Calculations on In3GaO6 [R3] with PBE yield a crystallographic density Dx of 6.849 g/cc, an avg. NN distance rNN of 2.074 Å, a length of lattice vector a of 5.449 Å, a lattice parameter c of 14.43 Å, an average distance between Ga and its 6 nearest neighbours of 2.053 Å and an average distance between In and its 6 nearest neighbours of 2.217 Å.